Calculated properties

- Nb5Co4Ge (R3m): r2SCAN meta-GGA volume 14.8 Å³/atom
- SnSe7 (No. 5): r2SCAN+rVV10 volume 30.7 Å³/atom
- TaNb3C4 (No. 166): r2SCAN meta-GGA volume 11.2 Å³/atom
- CsRuO4Cl (No. 216), spin polarisation off: r2SCAN meta-GGA volume 20.2 Å³/atom
- Al3Si4Sb3 (No. 7): r2SCAN+rVV10 volume 25.9 Å³/atom
- Zn2PdIrS5 (No. 63): r2SCAN+rVV10 volume 19.5 Å³/atom
- Lu2TiO5 (No. 82): r2SCAN+U volume 12.3 Å³/atom
- ZrCO4 (No. 121): r2SCAN+rVV10 volume 9.2 Å³/atom
- SrCaNi2O4 (No. 139): r2SCAN meta-GGA volume 12.2 Å³/atom
- Sr3LaScN4 (No. 2): r2SCAN meta-GGA volume 19.4 Å³/atom
- Tl3In2O5(OH)5 (No. 6): r2SCAN+rVV10 volume 10.7 Å³/atom
- Ba2La2NiAs4 (No. 194): r2SCAN meta-GGA volume 29.4 Å³/atom
- CuBi3 (No. 14): r2SCAN+rVV10 volume 29.4 Å³/atom
- BaNi2HfO6 (Pmm2): r2SCAN+U volume 12.0 Å³/atom
- YNbO3 (P-1): r2SCAN meta-GGA volume 12.9 Å³/atom
- NbMn (No. 221): r2SCAN meta-GGA volume 14.2 Å³/atom
- FeTa3N6 (No. 148): r2SCAN+rVV10 volume 11.1 Å³/atom
- NiPd2 (No. 164): r2SCAN meta-GGA volume 13.8 Å³/atom
- Sn2GeAs4 (P-1): r2SCAN+rVV10 volume 26.6 Å³/atom
- V12Fe5B2 (P4/mbm): r2SCAN meta-GGA volume 12.0 Å³/atom
- Nb8Fe7IrSb8 (R3m): r2SCAN meta-GGA volume 18.0 Å³/atom
- BaZrSe3 (No. 36): r2SCAN+rVV10 volume 28.3 Å³/atom
- V3W2B4C3 (No. 187): r2SCAN meta-GGA volume 8.8 Å³/atom
- LaMn3AlN4 (No. 123): r2SCAN meta-GGA volume 11.5 Å³/atom
- Cm6NiTe2 (No. 189): r2SCAN meta-GGA volume 28.0 Å³/atom
- MgSnSb2 (No. 115): r2SCAN+rVV10 volume 34.2 Å³/atom
- W2Au3P5 (No. 31): r2SCAN+rVV10 volume 15.8 Å³/atom
- AlSn2Se5F (No. 12): r2SCAN+rVV10 volume 24.7 Å³/atom
- RbSrBr3 (No. 63): r2SCAN meta-GGA volume 37.3 Å³/atom
- CaLa2IrO6 (C2/m): r2SCAN meta-GGA volume 14.7 Å³/atom
- Sr2LaTaO6 (No. 7): r2SCAN meta-GGA volume 15.0 Å³/atom
- BaGe2NbN5 (No. 19): r2SCAN meta-GGA volume 16.0 Å³/atom